compound  space group  case  method  remark  result
S-decorated (21-31) twin boundary in hcp Ru  -  substituting for Ru 0.9 Å from the boundary plane, one solute atom per 0.93 nm²  r²SCAN  this method missed its lab check  ΔE_seg (bulk Ru substitutional reference, negative = exothermic segregation) -2.18 eV
a-In–Ga–Zn–O with cation ratio In:Ga:Zn = 1:1:2  -  O atom (bonded to 1 Ga and 2 Zn; 2.88 Å from the defect) at an O vacancy holding two H (charge +2; as one H on metal and a hydroxyl; the missing O was bonded to 2 In and 2 Zn; nearest metals Zn at 1.9 Å, In at 2.2 Å, In at 2.5 Å, Zn at 2.6 Å and Ga at 3.3 Å)  r²SCAN  such values missed their lab check; a learned potential made the glass  ¹⁷O quadrupole coupling constant (C_Q) 4.30 MHz; electric field gradient asymmetry parameter 0.34
(001)-oriented polar orthorhombic Hf₀.₅Zr₀.₅O₂ film (space group Pca2_1) between two short-circuited RuAl(110) electrodes  -  8 cation planes thick, ordered alloy, CsCl-type RuAl strained to fit the film, abrupt single-domain model, polarization counted from cubic fluorite, with 1/2 N added for each outermost cation at its top interface, polarized toward the top interface  TASK on r2SCAN+rVV10 geometries  not checked against measurements  out-of-plane E-field in the film (negative if depolarizing) -1.4 MV/cm
zincblende aluminum arsenide  -  vacancy-H pair (Va_As–Hᵢ), charge 0  r²SCAN  such values missed their lab check; one k-point can split like atoms by about 0.3 eV  initial-state As 3d core-level shift (CLS) in binding energy vs. pristine bulk, mean over 4 atoms 3.6 Å from the defect centre 0.05 eV; initial-state As 3d core-level binding energy shift relative to the pristine crystal, averaged over 2 atoms at 3.8 Å from the defect center (lower value of 2 inequivalent site types at that distance) 0.08 eV; initial-state chemical shift of the arsenic 3d binding energy, referenced to the perfect lattice, for the atom with the higher value of 2 distinct kinds lying 3.8 Å from the centre of the defect 0.19 eV; As 3d XPS binding energy shift from the pristine host (initial-state approximation, one atom 3.9 Å away from the defect center) 0.19 eV; initial-state As 3d core-level shift (CLS) in binding energy vs. pristine bulk, mean over 3 atoms 4.5 Å from the defect centre -0.11 eV
β-Si3N4  P63/m  B on Si's site next to C on N's site, on the N site with 3 Si neighbours at a mean 1.73 Å, net spin 0 μB at charge 0 and 1 μB at charge -1  DD-r2SCAN  -  ε(0/-) − E_v 1.95 eV; E_c − ε(0/-) 5.00 eV
interstitial H in a non-crystalline In-Ga-Zn mixed oxide (In:Ga:Zn = 1:3:6 by moles of metal)  -  154-atom sample no. 3  HISS + transition-state theory with r2SCAN prefactors  a learned potential made the glass; the activation energy is too high, to judge by measurements  log10 of the defect diffusion coefficient in cm²/s for charge state +1 at 100 °C -18.8; log10 of the defect diffusion coefficient in cm²/s for charge state +1 at 200 °C -15.3; log10 of the defect diffusion coefficient in cm²/s for charge state +1 at 300 °C -12.9
a parallel bilayer of WS2 sliding from AbA BcB to AbA CaC stacking  -  at -2% biaxial strain, sites lettered from the bottom, anions in capitals  optB86b-vdW  not checked against measurements  maximum lateral force per unit area during interlayer sliding 451 MPa
the gas-phase ligand exchange SiH(N(CH3)2)3 + SiH2Cl2 → SiCl(N(CH3)2)3 + SiH3Cl  -  -  ωB97X-D3(BJ)  -  S(products) − S(reactants) at 298 K and 1 bar 0.6 J/(mol K); change in zero-point energy on reaction -1.0 kJ mol⁻¹
indium gallium oxide (amorphous, 2 In per 1 Ga)  -  O atom (bonded to 4 In at 2.06 to 2.22 Å), defect-free, quenched sample 4  r²SCAN  such values missed their lab check; a learned potential made the glass  ¹⁷O quadrupole coupling constant (C_Q) 2.44 MHz; electric field gradient asymmetry parameter 0.44
a-In–Ga–Zn–O with cation ratio In:Ga:Zn = 4:2:3  -  O atom (bonded to 3 In and 1 Ga; to 2 In and 1 Ga without the defect; 3.74 Å from the defect) at an O vacancy holding one H (charge -1; as H on metal; the missing O was bonded to 2 In and 1 Ga; nearest metals In at 1.8 Å, In at 1.8 Å, Ga at 2.1 Å, In at 3.1 Å and Ga at 3.2 Å)  LAK on r2SCAN geometries  such values missed their lab check; a learned potential made the glass; it may ionize in a larger cell; metals trap two of the electrons, and in HSE06 such forms are almost never as stable as charge +1  ¹⁷O quadrupole coupling constant (C_Q) 3.83 MHz
InGaZnO4  P2/m  Li on Zn's site next to Li on Zn's site, with its cations ordered, net spin 1 μB at charge +1 and 0 μB at charge 0  HSE  such values missed their lab check  effective phonon frequency ħΩ for charge state +1 in the +1/0 configuration coordinate diagram 23 meV; ΔE_rel at q = 0, initial geometry q = +1 1.26 eV; Huang–Rhys factor on the q = 0 potential energy surface, starting from the q = +1 structure 41; effective phonon frequency ħΩ for charge state 0 in the +1/0 configuration coordinate diagram 27 meV; full width at half maximum of the emission band at 0 K for electron capture at charge +1 0.45 eV
the reaction AlHCl2* → AlHCl* + Cl* on Al-terminated Ni2Al3(10-11)  -  -  harmonic transition-state theory on rev-vdW-DF2  this method missed its lab check on barriers  log10(k_f/s⁻¹) at 200 °C 8.0; log10(k_f/s⁻¹) at 300 °C 8.8; log10(k_f/s⁻¹) at 400 °C 9.3; log10 k_b (s⁻¹ per site, unit coverages) at 300 °C 7.6; log10 of the reaction probability per gas-surface collision at 300 °C 0.0
the aqueous cleavage of the Ga-O bond of GaCl2(H2O)-OGa(OH)2(H2O) (a cluster model of Ga2O3) by HF with H3O⁺  -  3 further explicit waters, etchant at 1 mol/L, its parts already together, a path on which the metal first binds the new group  ωB97M-V/C-PCM//B3LYP-D4  this method missed its lab check; no saddle was found, so a constrained structure stands in for it; includes the metal's uptake of water; the metal may hold too few waters; forms with a further bridge, which can be much lower, were left out  ΔG of TS2 vs. separated reactants (Ga–O cleavage, 25 °C) -36.3 kJ mol⁻¹
α-cristobalite SiO₂(101) surface with 4.9 single silanol groups per nm²  -  C atom (in C6H17HfN2S; bonded to 3 H and N; one of 2 alike) of the adsorbed product of the step O-Hf(NEtMe)3* + H2S → O-Hf(NEtMe)2(SH)* + HNEtMe (earlier: Hf(NEtMe)4 binds at O-H and loses NEtMe as HNEtMe), coverage 0.61 per nm²  PBEsol ΔSCF on r2SCAN+rVV10 geometries  its lab check passed, but had no case like this; the product may have lower forms  C 1s binding energy (referenced to the vacuum level of the adsorbate-free surface, calibrated to one measured line) 290.58 eV
aqueous etch step in which water, assisted by NH₃, cleaves the Si-Si bond of the Si cluster model SiHF₂-SiH₃  -  3 further explicit waters, etchant at 1 mol/L, associative path  LC-ωPBE-D3(BJ)/SMD//B3LYP-D4  this method missed its lab check; the change with temperature is unreliable  log10 of the Eyring rate constant per bond (s⁻¹) at 80 °C and 1 M etchant 2.5
gallium zinc oxide (amorphous, 2 Ga per 1 Zn)  -  O atom (bonded to 3 Ga; 3.86 Å from the defect) at interstitial H (charge -1; as a hydroxyl; nearest metals Ga at 2.4 Å, Zn at 2.5 Å, Zn at 2.7 Å, Ga at 3.2 Å and Ga at 3.2 Å)  r²SCAN  not checked against measurements; a learned potential made the glass; metals trap two of the electrons; without the cell's charged background, about 0.2 eV higher per unit of positive charge; with the core hole its sign may differ  ΔE_B(O 1s, initial state) with respect to the pristine-film O average 0.61 eV; initial-state O 1s core-level binding energy shift relative to the same atom in the defect-free structure 0.07 eV
α-Al2O3  R-3c  F on O's site next to N on O's site, charge -1, spin 1/2, about C1 symmetry  HSE  this charge is never the stable one  integrated spin density summed over all Al sites 0.51 electrons; integrated spin density summed over all F sites 0.15 electrons; integrated spin density summed over all N sites 0.02 electrons; integrated spin density summed over all O sites 0.33 electrons
three-coordinated Si bonded to one Ge, one O and one Si near the interface of HfO₂/SiO₂ on Si₀.₇₅Ge₀.₂₅(001) biaxially strained to Si  -  0.6 Å into the Si0.75Ge0.25 from interface 1, the upper (001) face of Si0.75Ge0.25 against SiO2, total charge 0, reaction: Si-H + H2S → Si-SH + H2  HISS + transition-state theory with a kT/h prefactor  one path at one site in one model; the molecule starts bonded to another atom; an end point may not be fully relaxed; the reactants have a lower arrangement; not checked against measurements  base-10 logarithm of the zero-point-corrected forward rate in s⁻¹ at 125 °C -33.2; base-10 logarithm of the zero-point-corrected forward rate in s⁻¹ at 400 °C -14.1
hydroxylated m-HfO₂(-111) slab with 2.3 singly coordinated and 2.3 bridge-bonded OH groups per nm² of surface  -  Si atom (in C5H12CuSi; bonded to 4 C) of the adsorbed product of the step O-H* + Cu(hfac)(vtms) → O-Cu(vtms)* + Hhfac (vtms = vinyltrimethylsilane), coverage 0.76 per nm²  r2SCAN+rVV10  the product may have lower forms  minimum bond distance r_min(Si–C) 1.87 angstrom; distance from Si to its farthest bonded C neighbor 1.88 angstrom; z coordinate relative to the highest non-hydrogen atom of the slab without adsorbate 2.6 angstrom
a bilayer of HfSSe (S-Hf-Se from the bottom) on HfSe2 in AbC AcB stacking  -  sites lettered from the bottom, anions in capitals, strained to a common lattice  optB86b-vdW  not checked against measurements  vacuum-aligned VBM (upper-side vacuum) -5.506 eV; E_C − E_vac,top -5.169 eV
the gas-phase ion-pair formation e⁻ + NbCl4(OtBu) → NbCl4⁻ + OtBu⁺ (rearranged) + e⁻  -  -  PBE0-D3(BJ)//ωB97X-D3(BJ)  not checked against measurements  thermochemical onset at 0 K 6.70 eV
reaction Ru(acac)2(CO)2* → Ru(acac)(CO)2* + acac* on Al-terminated RuAl(100) precovered with 1.9 acac per nm²  -  1.61 nm² cell, acac: acetylacetonate  r2SCAN+rVV10//rev-vdW-DF2  the same calculation in rev-vdW-DF2 missed its lab check on clean surfaces' barriers; an adsorbed state may be short-lived; the barrier may be far too high, as the path may not begin at the reactant's lowest pose  activation energy (E_a) relative to the adsorbed reactant state 1.32 eV
amorphous In₂O₃ with an amorphous HfO₂ overlayer  -  O atom (bonded to 1 Hf at 2.09 Å and 3 In at 2.22 to 2.39 Å; 2.3 Å from the defect's centre; 2.1 Å into the amorphous In2O3 from the interface) at an O vacancy (charge +2; 2.6 Å into the amorphous In2O3 from the interface) in a stack  PBEsol ΔSCF on HSE06 geometries  atoms' shifts narrowly missed their lab check; one small model of the interface; includes a wider rearrangement of the stack  O 1s CLS vs. mean BE inside defect-free a-In₂O₃ 0.44 eV; initial-state component of the O 1s binding-energy shift, referenced to the average peak position inside the pristine a-In₂O₃ 0.45 eV; O 1s CLS, screening part (ref. mean line inside defect-free a-In₂O₃) -0.01 eV
CaF2  Fm-3m  Br on F's site  r2SCAN with HSE06 band edges  a charge may not be stable; the host's gap may be too narrow  ε(+/0) − E_v 2.21 eV; E_c − ε(+/0) 7.24 eV
SiO₂ on Si₀.₇₅Ge₀.₂₅(001) pseudomorphic to Si  -  Ge vacancy (charge -1; spin moment 1 μB; 7.7 Å into the Si0.75Ge0.25 from the interface; nearest its centre are Si at 1.6 Å, Ge at 2.0 Å and Si at 2.0 Å) in a stack  PBEsol on HSE06 geometries  atoms' shifts narrowly missed their lab check; one small model of the interface; the alloy is an ordered stand-in  defect-induced initial-state ΔE_B(Si 2p) for one atom at a distance of 4.4 Å from the defect center -0.28 eV
gas-phase oxidative addition Ir(EtCp)(CO) + H2O → IrH(EtCp)(OH)(CO)  -  -  transition-state theory with Eckart tunneling on r2SCAN-D4//ωB97X-D3(BJ)  the same calculation in ωB97M-V missed its lab check on rates; needs a change of spin, so may be far slower; another path, which needs no crossing of spins, may set the rate; overstated, as the saddle lies below the reactants; may be far slower at low pressure; strong spin-orbit coupling is left out  common logarithm of the limiting high-pressure second-order rate constant in cm³/(molecule·s) at 100 °C via the singlet pathway -9.7; common logarithm of the limiting high-pressure second-order rate constant in cm³/(molecule·s) at 200 °C via the singlet pathway -10.6; common logarithm of the limiting high-pressure second-order rate constant in cm³/(molecule·s) at 300 °C via the singlet pathway -11.2; common logarithm of the limiting high-pressure second-order rate constant in cm³/(molecule·s) at 400 °C via the singlet pathway -11.7
TiSi2  Fddd  randomly placed Zr atoms on Ti sites, 6.2 per 100 lattice sites, or 19% of the Ti sites  GGA-PBEsol  -  density ρ 4.35 g/cm^3; volumetric strain with respect to the ideal crystal with an equal number of sites (error bar of at least 0.5 percentage points) 3.6 %
amorphous Ga-Zn oxide (Ga:Zn = 1:5)  -  Zn atom (bonded to 4 O at 1.94 to 2.07 Å), defect-free, quenched sample 6  r²SCAN  such values missed their lab check; a learned potential made the glass; the sign means little, as η is near 1  C_Q (e²qQ/h) of ⁶⁷Zn -16.0 MHz; electric field gradient asymmetry parameter 0.94
gaseous BrF5  -  name: bromine pentafluoride  binary-encounter-Bethe (BEB) theory on G0W0 levels//ωB97X-D3(BJ)  not checked against measurements  total ionisation cross section σ_ion for 15 eV electrons 0.0471 Å²; total ionisation cross section σ_ion for 20 eV electrons 1.11 Å²; total ionisation cross section σ_ion for 30 eV electrons 3.85 Å²; total ionisation cross section σ_ion for 50 eV electrons 7.04 Å²; total ionisation cross section σ_ion for 70 eV electrons 8.46 Å²; total ionisation cross section σ_ion for 100 eV electrons 9.15 Å²
single titanium atom on the (111) face of palladium  -  -  GGA-PBEsol  -  shortest distance to an Pd atom at the transition state of the lowest-barrier hop 2.20 angstrom; z_TS − z_top(clean) for the lowest-barrier hop 1.49 angstrom; Bader charge at the saddle point of the lowest-barrier hop 1.25 e; magnitude of the adatom's Hirshfeld magnetic moment (spin only) at the easiest hop's transition state 0.00 μB
4H-silicon carbide  -  B-Mg pair (BSi–MgSi), 4H polytype, charge +1, spin 1, on the quasi-cubic site of Si and the quasi-cubic site of Si, about C1 symmetry, nucleus: C with 3 Si at 1.85 to 1.87 Å and 1 Mg at 2.21 Å, 3.36 Å from the atom with the most spin  HSE  -  principal ¹³C hyperfine coupling constant of smallest magnitude 6.37 MHz; A(¹³C) principal value (second largest in magnitude) 7.30 MHz; largest-magnitude principal value of the ¹³C hyperfine tensor 59.2 MHz; core-polarization correction to the ¹³C Fermi-contact hyperfine coupling -20.3 MHz
monoclinic zirconia  P2₁/c, monoclinic  Ge-Ti pair (GeZr–TiZr), in its lowest form at each charge  r²SCAN  not checked against measurements  algebraically smallest eigenvalue of P_ij, the elastic dipole tensor, in the -2 charge state with E_F at the valence-band edge (positive if the crystal expands) -1.7 eV; middle eigenvalue of the elastic dipole tensor, charge state -2, E_F at the valence band maximum (positive for lattice expansion) 4.3 eV; largest elastic dipole eigenvalue at charge -2, Fermi energy at the valence-band maximum (positive if the lattice expands) 10.9 eV